Calculated properties

Na₄Ni₅Pd (space group Cm) by PET-OMat-S (machine-learned potential) => volume 17.9 Å³ per atom
Pb₄Bi (space group P3̄m1) by HSE06 => volume 31.0 Å³ per atom
Cs₂RbTlF₄ (space group P2/m) by HSE06 => volume 25.3 Å³ per atom
ordered Ta₂.₅Nb₁.₅Pt (space group Amm2) by HSE06 => volume 17.4 Å³ per atom